PBEsol+U gives MgAg5 [F-43m] an average volume per atom of 18.2 Å3/atom.